Task: estimate the r2SCAN+rVV10 result for thallium bismuth sulfide (No. 227).
Answer: mass per unit volume 7.49 g/cm³, decomposition energy (negative if stable) 17 meV per atom and cohesive energy 3.25 eV atom⁻¹

Task: estimate the r2SCAN result for Pt5PbSn (P4/mmm).
Answer: mass per unit volume 17.12 g/cm³, decomposition energy (negative if stable) 88 meV per atom, cohesive energy 5.15 eV atom⁻¹ and D(EF) 0.16 per eV per atom